DFT results

compound, space group, case, functional, cubic force at classical thermal amplitudes (% of harmonic), 4ph percentage of the scattering rate of heat-carrying modes, 100 × κ_C/(κ_P + κ_C)
LuSeO₃Cl, "Pnma, No. 62", at 600 kelvin, r2SCAN meta-GGA, 22, 30, 26